Computed values

| compound | system | theory | remark | E_seg relative to a substitutional site in bulk MoSi2 (negative if bound) [eV] |
|---|---|---|---|---|
| C11b MoSi2 with Cl substituted on Si sites at the (114)[1-10] symmetric tilt grain boundary | on a Si site at a distance of 0.7 Å from the grain boundary plane, 1 solute atom per 0.81 nm² of boundary | DFT-r2SCAN | not checked against measurements | -1.10 |